Simulation summary

## rhombohedral LaAlO3 [R-3c], Cl migration by the vacancy mechanism, path: the lowest for long-range travel, on O's site, paired with a vacancy of O, charge +3
r2SCAN results
remark: rough, as the host's stress is far from linear; the pair may not be bound; a rival form or path lies close; an unconfirmed saddle; not checked against measurements
lowest principal value of the saddle's elastic dipole less the ground state's orientation average (positive if it expands the crystal): -8.9 eV
middle principal value of the saddle's elastic dipole less the ground state's orientation average (positive if it expands the crystal): 6.6 eV
highest principal value of the saddle's elastic dipole less the ground state's orientation average (positive if it expands the crystal): 10.6 eV

## cubic Y$_{2}$O$_{3}$, $\mathrm{V_{Y}}$-mediated $\mathrm{Sc_{Y}}$ diffusion, path: the lowest for long-range travel, charge -3
HSE06 results
remark: a rival form or path lies close; not checked against measurements
lowest principal value of the saddle's elastic dipole less the ground state's orientation average (positive if it expands the crystal): 1.9 eV
middle principal value of the saddle's elastic dipole less the ground state's orientation average (positive if it expands the crystal): 9.9 eV
highest principal value of the saddle's elastic dipole less the ground state's orientation average (positive if it expands the crystal): 18.0 eV

## cubic Sc$_{2}$O$_{3}$, germanium diffusing interstitially, path: the lowest for long-range travel, charge +4
PBEsol results
remark: not checked against measurements
lowest principal value of the saddle's elastic dipole less the ground state's orientation average (positive if it expands the crystal): -6.6 eV
middle principal value of the saddle's elastic dipole less the ground state's orientation average (positive if it expands the crystal): 6.9 eV
highest principal value of the saddle's elastic dipole less the ground state's orientation average (positive if it expands the crystal): 19.2 eV

## GaSb, $\mathrm{V_{Ga}}$-mediated $\mathrm{B_{Ga}}$ diffusion, path: the lowest for long-range travel, charge -3
HSE06 results
remark: not checked against measurements
lowest principal value of the saddle's elastic dipole less the ground state's orientation average (positive if it expands the crystal): -6.6 eV
middle principal value of the saddle's elastic dipole less the ground state's orientation average (positive if it expands the crystal): 2.5 eV
highest principal value of the saddle's elastic dipole less the ground state's orientation average (positive if it expands the crystal): 4.2 eV

## θ-Al$_{2}$O$_{3}$, platinum diffusing interstitially, path: the lowest for long-range travel along one line, charge 0
HSE06 results
remark: not checked against measurements
lowest principal value of the saddle's elastic dipole less the ground state's orientation average (positive if it expands the crystal): -2.0 eV
middle principal value of the saddle's elastic dipole less the ground state's orientation average (positive if it expands the crystal): 0.2 eV
highest principal value of the saddle's elastic dipole less the ground state's orientation average (positive if it expands the crystal): 9.1 eV